DFT results

Formula  System  Functional  Remark  Result
amorphous InGaZnO4 (cooled at 270 K/ps)  O atom (neighbours Ga at 1.87 Å (which has 4 O), Ga at 1.89 Å (4 O), Ga at 2.04 Å (4 O); 2.21 Å from the defect) at an O vacancy holding two H (charge 0; as two H on metals; the missing O was bonded to 2 In and 2 Ga; nearest metals Ga at 1.8 Å, In at 2.1 Å, Ga at 2.4 Å, In at 2.5 Å and In at 3.6 Å)  HSE06 ΔSCF on r²SCAN geometries  not checked against measurements; a learned potential made the glass  core-electron binding energy shift ΔCEBE of O 1s from the O mean in the defect-free film 0.65 eV
amorphous SiO2 on β-Ga2O3(-201)  O atom (bonded to 1 Si at 1.66 Å and 3 Ga at 2.21 to 2.27 Å; 1.0 Å into the β-Ga2O3 from the interface) in a stack  r²SCAN ΔSCF on HSE06 geometries  atoms' shifts narrowly missed their lab check; one small model of the interface  ΔBE of O 1s (reference: mean line inside β-Ga₂O₃) 0.46 eV